## MgSn2Sb2 (Cmc2_1, #36)
DFT-PBEsol results
lowest optical phonon at the zone centre (negative if imaginary): 32.94 cm⁻¹

## Ta5WRu4 (P4/mmm, #123)
DFT-PBEsol results
lowest optical phonon at the zone centre (negative if imaginary): 48.30 cm⁻¹

## CrSeBr (P3m1, #156)
DFT (LDA) results
lowest optical phonon at the zone centre (negative if imaginary): 125.3 cm⁻¹

## SrPtZn (P4/nmm)
DFT-PBEsol results
lowest optical phonon at the zone centre (negative if imaginary): 65.76 cm⁻¹

## Ti4CuSi4 (C2/m, #12)
DFT-PBEsol results
lowest optical phonon at the zone centre (negative if imaginary): 124.1 cm⁻¹

## Pd5Cu4 (I4/mmm, #139)
PET-OMat-S (machine-learned potential) results
lowest optical phonon at the zone centre (negative if imaginary): 102.5 cm⁻¹

## VGa3 (I4/mmm, #139)
PET-OMat-S (machine-learned potential) results
lowest optical phonon at the zone centre (negative if imaginary): 122.8 cm⁻¹

## Hf4ZrC2N3 (I4mm, #107)
DFT-PBEsol results
lowest optical phonon at the zone centre (negative if imaginary): 91.17 cm⁻¹